HSE06 on r2SCAN geometries gives an O atom (bonded to 2 Ga and 1 Zn; 3.49 Å from the defect) at an O vacancy (charge 0; the missing O was bonded to 3 In and 1 Ga; nearest metals In at 1.5 Å, In at 2.1 Å, In at 2.4 Å, Ga at 2.8 Å and In at 3.7 Å) in amorphous InGaZnO4 cooled from the melt at 270 K/ps (remark: such values missed their lab check; a learned potential made the glass) a ¹⁷O C_Q of 3.92 MHz. HSE06 on r2SCAN geometries gives an O atom (neighbours Zn at 1.98 Å (which has 4 O), Zn at 1.99 Å (4 O), Zn at 2.06 Å (3 O), In at 2.10 Å (5 O); 2.74 Å from the defect) at an O vacancy (charge 0; the missing O was bonded to 2 In and 2 Zn; nearest metals Zn at 1.6 Å, Zn at 1.8 Å, In at 1.9 Å, In at 2.8 Å and Zn at 2.9 Å) in amorphous In-Zn mixed oxide with a molar In-to-Zn ratio of 1:3 (remark: such values missed their lab check; a learned potential made the glass; the sign means little, as η is near 1) a ¹⁷O C_Q of 1.00 MHz and an EFG asymmetry parameter η of 0.69.